Calculated properties

Compound & Space group & Functional & Remark & Formation enthalpy [eV atom⁻¹] \\
\hline
hexagonal Ti3Cu4Ge2 & P-62m & hybrid DFT (HSE06) & - & -0.35 \\
monoclinic La2Sn2S3OCl2 & Pm & DFT (r2SCAN) & - & -1.93 \\
trigonal lanthanum oxytelluride (La2O2Te) & P-3m1 & RPA@r2SCAN & doubtful: it includes the strain energy of another functional's geometry & -3.09 \\
KLiBe2P2 & P-3m1 & DFT (r2SCAN) & - & -0.61 \\
tetragonal TaMo2 & P4/nmm & OFR2 & doubtful: it includes the strain energy of another functional's geometry & -0.10 \\
orthorhombic TiSi4C5 & Imm2 & PET-OMat-S (machine-learned potential) & - & -0.16 \\
TiW2Mo2C5 & P3m1 & OFR2 & - & -0.27 \\
tetragonal Ba3In2Zn & P4/mmm & DFT (PBEsol) & - & -0.32 \\